Formula & Space group & Theory & Result \\
\hline
Nb2CuLaO7Cl & Pbam & r²SCAN shifted to the HSE06 gap & refractive index n (λ → ∞) 2.09; clamped-ion dielectric permittivity ε(∞) 4.38; refractive index at 589 nm 2.16; zero-frequency electronic birefringence Δn(0) 0.086; birefringence value (Δn) at λ = 589 nm 0.094; Abbe number V_d 19 \\
Ba2O2H2IBr & P3m1 & r²SCAN shifted to the HSE06 gap + SOC & refractive index n (λ → ∞) 1.77; clamped-ion dielectric permittivity ε(∞) 3.12; refractive index at 589 nm 1.80; zero-frequency electronic birefringence Δn(0) 0.032; birefringence value (Δn) at λ = 589 nm 0.033; Abbe number V_d 32 \\
AlBaRbH6 & F-43m & r²SCAN shifted to the HSE06 gap & refractive index n (λ → ∞) 1.86; clamped-ion dielectric permittivity ε(∞) 3.46; refractive index at 589 nm 1.91; Abbe number V_d 23; direct optical absorption onset E_onset at 1 μm⁻¹ 4.83 eV; theoretical energy difference ΔE (absorption onset minus band gap) 0.88 eV \\
Ga2MgGeO6 & C2/c & r²SCAN shifted to the HSE06 gap & refractive index n (λ → ∞) 1.77; clamped-ion dielectric permittivity ε(∞) 3.12; refractive index at 589 nm 1.79; zero-frequency electronic birefringence Δn(0) 0.044; birefringence value (Δn) at λ = 589 nm 0.045; Abbe number V_d 41 \\